Calculated properties

Crystal  Symmetry  Theory  Elastic stiffness constant C44 [GPa]  Isotropic Poisson ratio (VRH)  vL (polycrystal) [km s⁻¹]  Speed of sound (shear waves, polycrystal) [km s⁻¹]  ΘD (elastic) [K]
LaIn2N3  #164  PET-OMAD-S (machine-learned potential)  75.59  0.233  5.898  3.480  474.0
Sc2BiFeO6  R3  PET-OMat-S (machine-learned potential)  62.46  0.309  6.160  3.240  464.5